First-principles data

Ir(cyclo[CCHCHCHCH])(CO)2 adsorbed on Ir(211) / r2SCAN+rVV10//rev-vdW-DF2 (remark: the same calculation in rev-vdW-DF2 missed its lab check) / E_f (vs. Ir(s), CH4(g), H2O(g), H2(g)) 6.13 eV
gas-phase reaction GaCl2(NiPr2) → GaCl2(NHiPr) + propene / transition-state theory on r2SCAN-D4//PBE0-D3(BJ) (remark: not checked against measurements) / log10 k∞ (s⁻¹) at 200 °C -16.2 / log10 k∞ (s⁻¹) at 300 °C -11.0 / log10 k∞ (s⁻¹) at 400 °C -7.3